PBEsol run on TiInAl2N4 (Pm) finished: density = 4.664 g/cm³, average nearest-neighbour interatomic distance = 1.939 Å, mean bond length at the Ti site for 4-fold coordination = 1.971 Å, mean bond length at the In site for 4-fold coordination = 2.155 Å
HSE06 run on Cs3KNiO4 (Cm) finished: density = 4.474 g/cm³, average nearest-neighbour interatomic distance = 2.269 Å, lattice constant a = 10.37 Å, cell parameter along the b axis = 6.514 Å, cell length c = 6.812 Å, interaxial angle β in the conventional cell = 115.3 deg
r2SCAN run on As2BaGeSr (P2_1) finished: density = 4.959 g/cm³, average nearest-neighbour interatomic distance = 2.717 Å, lattice constant a = 7.570 Å, cell parameter along the b axis = 9.537 Å, cell length c = 8.633 Å, interaxial angle β in the conventional cell = 105.9 deg
r2SCAN run on Hf3Zr3GaBi2 (P-62m) finished: density = 10.71 g/cm³, average nearest-neighbour interatomic distance = 2.860 Å, lattice constant a = 7.631 Å, cell length c = 3.989 Å, mean bond length at the Hf site for 11-fold coordination = 3.110 Å, mean bond length at the Zr site for 11-fold coordination = 3.219 Å
PBEsol run on Cu3S4Zn (P-43m) finished: density = 4.570 g/cm³, average nearest-neighbour interatomic distance = 2.238 Å, lattice constant a = 5.188 Å, mean bond length at the Zn site for 4-fold coordination = 2.298 Å, mean bond length at the Cu site for 4-fold coordination = 2.230 Å
r2SCAN run on Be4Fe3RuSi4 (Imm2) finished: density = 5.776 g/cm³, average nearest-neighbour interatomic distance = 2.319 Å, lattice constant a = 4.023 Å, cell parameter along the b axis = 8.044 Å, cell length c = 7.410 Å, mean bond length at the Ru site for 10-fold coordination = 2.405 Å
r2SCAN run on Zr2Ni2Au (P4/mbm) finished: density = 10.16 g/cm³, average nearest-neighbour interatomic distance = 2.574 Å, lattice constant a = 6.986 Å, cell length c = 3.327 Å, mean bond length at the Zr site for 6-fold coordination = 2.657 Å
PBEsol run on Al6Co3Cu2Ir3 (Pm) finished: density = 9.440 g/cm³, average nearest-neighbour interatomic distance = 2.523 Å, lattice constant a = 4.643 Å, cell parameter along the b axis = 2.729 Å, cell length c = 14.57 Å, interaxial angle β in the conventional cell = 96.57 deg